Compound  Case  Theory  Remark  Arrhenius activation energy for the forward reaction (250 °C) [eV]  Base-10 logarithm of the forward rate constant in s⁻¹ at 250 °C  log10 of the rate constant of the reverse reaction in s⁻¹ at 250 °C
bare (111) face of copper  reaction C2H5S* → C2H4 + SH* at a full inhibitor layer of ethanethiol (bound by EtSH → C2H5S* + ½ H2; 6.1 per nm²), surface cell area 1.48 nm²  transition-state theory on optB88-vdW//r2SCAN+rVV10  r2SCAN+rVV10 missed its lab check on layers' densities and losses; a lower path may exist; with estimated vibrations  1.54  -1.5  7.2